PaPt3 (P63/mmc) by DFT (r2SCAN) -> electronic density of states N(E_F) with SO coupling 0.45 per eV per atom
Ni4Ir (I4/m) by DFT (r2SCAN) -> electronic density of states N(E_F) with SO coupling 1.22 per eV per atom, SOC-corrected cohesive energy 4.93 eV/atom
intermetallic BaPtZn3 (Imma) by DFT (r2SCAN) -> electronic density of states N(E_F) with SO coupling 0.56 per eV per atom
intermetallic TaMo15 (Pm-3m) by DFT (r2SCAN) -> electronic density of states N(E_F) with SO coupling 0.45 per eV per atom
intermetallic Au5Zn4 (P6_3/mcm) by DFT (r2SCAN) -> electronic density of states N(E_F) with SO coupling 0.27 per eV per atom
intermetallic Pd2Au6Al (C2/m) by DFT (r2SCAN) -> electronic density of states N(E_F) with SO coupling 0.31 per eV per atom
intermetallic CaScZrIr2 (I-4m2) by DFT (r2SCAN) -> electronic density of states N(E_F) with SO coupling 0.54 per eV per atom, SOC-corrected cohesive energy 5.66 eV/atom
intermetallic Ba2ZnSn3 (Fmmm) by DFT (r2SCAN) -> electronic density of states N(E_F) with SO coupling 0.45 per eV per atom
LaPdAgSn2 (I-4m2) by DFT (r2SCAN) -> electronic density of states N(E_F) with SO coupling 0.38 per eV per atom
intermetallic Sc2Rh2Au (P4/mbm) by DFT (r2SCAN) -> electronic density of states N(E_F) with SO coupling 0.52 per eV per atom
Ta6Mo5Pd (Immm) by DFT (r2SCAN) -> electronic density of states N(E_F) with SO coupling 0.46 per eV per atom
intermetallic Mg8AuZn2 (C2/m) by DFT (r2SCAN) -> electronic density of states N(E_F) with SO coupling 0.29 per eV per atom
La5Pt2Au2 (Cmce) by DFT (r2SCAN) -> electronic density of states N(E_F) with SO coupling 1.00 per eV per atom
TlSn2Cl6 (thallium tin chloride) (C2/m) by r²SCAN+rVV10 -> electronic density of states N(E_F) with SO coupling 0.14 per eV per atom
intermetallic Rh6AuZn5 (Immm) by DFT (r2SCAN) -> electronic density of states N(E_F) with SO coupling 0.77 per eV per atom
SnP15 (tin phosphide) (P-1) by r²SCAN+rVV10 -> electronic density of states N(E_F) with SO coupling 0.12 per eV per atom
Nb3VSn2C2 (niobium vanadium tin carbide) (P3m1) by DFT (r2SCAN) -> electronic density of states N(E_F) with SO coupling 0.52 per eV per atom
Rb2UTa3O12 (rubidium uranium tantalum oxide) (R-3m) by DFT (r2SCAN) -> electronic density of states N(E_F) with SO coupling 0.39 per eV per atom
La3IrAg (Pnma) by DFT (r2SCAN) -> electronic density of states N(E_F) with SO coupling 0.83 per eV per atom
intermetallic Zr5Fe4Ir (P4/mmm) by DFT (r2SCAN) -> electronic density of states N(E_F) with SO coupling 0.73 per eV per atom, SOC-corrected cohesive energy 5.50 eV/atom
CePtSi2 (cerium platinum silicide) (Cmcm) by DFT (r2SCAN) -> electronic density of states N(E_F) with SO coupling 0.71 per eV per atom
intermetallic Sr2GaSn3 (Pmm2) by DFT (r2SCAN) -> electronic density of states N(E_F) with SO coupling 0.37 per eV per atom
intermetallic Fe4Pd15Bi (P4/mmm) by DFT (r2SCAN) -> electronic density of states N(E_F) with SO coupling 0.44 per eV per atom
intermetallic VNiPt (Pmmn) by DFT (r2SCAN) -> electronic density of states N(E_F) with SO coupling 0.69 per eV per atom, SOC-corrected cohesive energy 5.19 eV/atom
intermetallic Fe3Ni3Pt2 (Pmmm) by DFT (r2SCAN) -> electronic density of states N(E_F) with SO coupling 0.54 per eV per atom, SOC-corrected cohesive energy 4.96 eV/atom
Ca2Pt2As (calcium platinum arsenide) (Immm) by DFT (r2SCAN) -> electronic density of states N(E_F) with SO coupling 0.17 per eV per atom
Ca6Au5Ge (calcium gold germanide) (Cmmm) by DFT (r2SCAN) -> electronic density of states N(E_F) with SO coupling 0.44 per eV per atom
CeIrAl4Si2 (cerium iridium aluminum silicide) (P4/mmm) by DFT (r2SCAN) -> electronic density of states N(E_F) with SO coupling 0.30 per eV per atom
intermetallic Mg3Ir2Cu (Cmmm) by DFT (r2SCAN) -> electronic density of states N(E_F) with SO coupling 0.24 per eV per atom, SOC-corrected cohesive energy 3.90 eV/atom
intermetallic Ta6FeGa (Pm-3) by DFT (r2SCAN) -> electronic density of states N(E_F) with SO coupling 0.77 per eV per atom
CoNiPt2 (P4/mmm) by DFT (r2SCAN) -> electronic density of states N(E_F) with SO coupling 0.75 per eV per atom, SOC-corrected cohesive energy 5.01 eV/atom
Ca2Ir4ZnAs3 (calcium iridium zinc arsenide) (P-4m2) by DFT (r2SCAN) -> electronic density of states N(E_F) with SO coupling 0.44 per eV per atom